DFT results

W at a (20-21)[1-210] STGB in hcp Ru, solute coverage 1.39 atoms/nm² by RPBE (remark: the same calculation in r2SCAN missed its lab check) → segregation energy from its most stable site in bulk Ru (negative if bound) (most stable site) -0.19 eV